gallium mononitride (GaN), Fe incorporated on the Ga sublattice adjacent to a native N interstitial, charge +2, spin 2, about C1 symmetry, nucleus: Ga with 4 N at 1.93 to 1.96 Å, 3.2 Å from the atom with the most spin, mean of 2 alike | PBEsol on HSE06 geometries (remark: may be spin-contaminated; the isotropic part lacks core polarization) | isotropic hyperfine parameter a(⁶⁹Ga) 11.7 MHz | dipolar hyperfine coupling T(⁶⁹Ga) (A∥ = A_iso + 2T) 1.78 MHz
V_O with added H near the a-La2O3/a-SiO2 interface, 0.3 Å into the amorphous SiO2 from interface 1 | r2SCAN meta-GGA (remark: one site in one model; not checked against measurements) | binding energy of H relative to interstitial H at 3.5 Å into the amorphous SiO2, positive for bound, EF at the a-La2O3 midgap 1.45 eV
corundum (aluminum(III) oxide), interstitial Ir atom, charge 0, spin 1/2, about C1 symmetry, nucleus: Al with 5 O at 1.80 to 2.02 Å, 2.4 Å from the atom with the most spin | PBEsol on HSE06 geometries (remark: this charge is never the stable one) | Voronoi spin population of the atom -0.007 electrons
gas-phase ligand metathesis Co(acac)2 + SiH2Cl2 → Co(acac)Cl + SiH2ClOC(CH3)(CHC(CH3)(O)), acac: acetylacetonate | ωB97M-V//ωB97X-D3(BJ) | ratio of the Eckart tunneling-corrected to the uncorrected rate constant for the highest TS at 100 °C 1 | ratio of the Eckart tunneling-corrected to the uncorrected rate constant for the highest TS at 200 °C 1 | ratio of the Eckart tunneling-corrected to the uncorrected rate constant for the highest TS at 300 °C 1 | ratio of the Eckart tunneling-corrected to the uncorrected rate constant for the highest TS at 400 °C 1
amorphous mixed oxide of indium, gallium and zinc in the atomic proportions 1:1:4, O atom (bonded to 2 In and 2 Zn; 3.03 Å from the defect) at interstitial H (charge -1; as a hydroxyl; nearest metals Zn at 2.4 Å, Ga at 2.6 Å, Zn at 2.6 Å, Ga at 2.7 Å and Zn at 2.8 Å) | HSE06 on r2SCAN geometries (remark: such values missed their lab check; a learned potential made the glass; the structure isn't a minimum in HSE06; it may ionize in a larger cell; metals trap two of the electrons, and in HSE06 such forms are almost never as stable as charge +1; includes a lasting rearrangement of the glass) | oxygen-17 quadrupolar coupling C_Q -2.41 MHz
amorphous In-Zn oxide (In:Zn = 1:3), O atom (bonded to 4 Zn at 1.94 to 2.10 Å), defect-free, quenched sample 6 | HSE06 on r2SCAN geometries (remark: such values missed their lab check; a learned potential made the glass) | oxygen-17 quadrupolar coupling C_Q 2.41 MHz
hydroxylated monoclinic HfO2(-111), with 2.3 terminal OH and 2.3 bridging OH per nm², band of the bend of OH bonded to two Hf (the 4th highest in wavenumber of 5 such; one mode per cell) at the reacting site before the step O-H* + RuCp2 → O-Ru(C5H5)* + CpH, 1.3 nm² cell | rev-vdW-DF2 (remark: such values missed their lab check in r2SCAN+rVV10) | harmonic frequency 709 cm-1
antiferrodistortive strontium titanium trioxide, Na incorporated on the Sr sublattice adjacent to Sc incorporated on the Ti sublattice, charge -1, spin 1/2, about C1 symmetry, nucleus: Sr with 12 O at 2.63 to 2.88 Å, 2.87 Å from the atom with the most spin | HSE06 hybrid DFT (remark: this charge is never the stable one; some of the distortion may be the host's own; the isotropic part lacks core polarization) | isotropic HFC of ⁸⁷Sr 3.04 MHz | ⁸⁷Sr anisotropic hyperfine coupling b (A∥ = a + 2b) -0.19 MHz